{"compound": "MgZn3Se4", "space_group": "P-43m", "system": "Cr on Zn's site, an ordered alloy", "method": "r²SCAN", "Bader charge of the Cr atom in charge state +2 [e]": 1.29, "Bader charge of the Cr atom in charge state +1 [e]": 1.26, "Bader charge of the Cr atom in charge state 0 [e]": 1.12, "Bader charge of the Cr atom in charge state -1 [e]": 0.80}
{"compound": "Al7BN8", "space_group": "Cm", "system": "substitutional chromium impurity at the aluminum site (Cr_Al), an ordered alloy, on the 4b site with 4 N neighbours at a mean 1.90 Å", "method": "r²SCAN", "Bader charge of the Cr atom in charge state +3 [e]": 1.89, "Bader charge of the Cr atom in charge state +2 [e]": 1.82, "Bader charge of the Cr atom in charge state +1 [e]": 1.72, "Bader charge of the Cr atom in charge state 0 [e]": 1.56, "Bader charge of the Cr atom in charge state -1 [e]": 1.24}